Crystal  Space group  Case  Method  Remark  Electron work function [eV]
Mg5Rh4Pd intermetallic  P4/mmm  (110) slab, film 4.4 angstroms in thickness  PBEsol  -  3.72
SrAu4ZnIn  I-4m2  (100) surface, 3.5 Å film  HSE06  doubtful  4.77